Dy₂Si₂O₇ (C2/m) was studied in SevenNet-l3i5+D3(BJ) (machine-learned potential), where its E_f equals -3.31 eV atom⁻¹.

Ga₂AlN₂As (Imm2) was studied in rMS-RPBEl, where its average DOS within approximately ±0.2 eV of the Fermi level equals 0.086 states/eV per atom.

Within WC, NiMn (P4/mmm) is found to have an average DOS within approximately ±0.4 eV of the Fermi level of 1.072 states/eV per atom and a largest local spin magnetic moment μ_spin of 2.650 Bohr magnetons.

Within DFT (PBEsol), Ga₂SiO₅ (Pnma) (at 3 GPa) is found to have a hole effective mass (harmonic mean over directions) of 3.040 m_0.